First-principles data

DFT-HSE06 predicts that Se-site Si in ZnSe (zinc monoselenide) has a distance from the Si atom to its nearest neighbour, Zn (charge -1) of 2.31 Å, a displacement of the Si atom from the lattice site (charge -1) of 0.09 Å, a distance from the Si atom to its nearest neighbour, Zn (charge -2) of 2.29 Å and a displacement of the Si atom from the lattice site (charge -2) of 0.04 Å.
DD-RSH-CAM gives Zn-site Si in ZnTe (zinc telluride) a distance from the Si atom to its nearest neighbour, Zn (charge -2) of 2.45 Å and a displacement of the Si atom from the lattice site (charge -2) of 2.24 Å.